1. Y₄Co₁₉Ir (Cmmm, No. 65): r2SCAN with spin-orbit coupling in second variation orbital moment of the most magnetic atom in r2SCAN 0.093 μB
2. YGa₃N₄ (Pca2₁, No. 29): r²SCAN net magnetic moment 0.00 μB per atom
3. NiTe₂ (R3̄m, No. 166): r2SCAN+rVV10 net magnetic moment 0.00 μB per atom
4. Cu2CoSiTe4 (I-42m): HSE calculated least direct gap 1.31 eV, calculated band gap with spin-orbit coupling 1.15 eV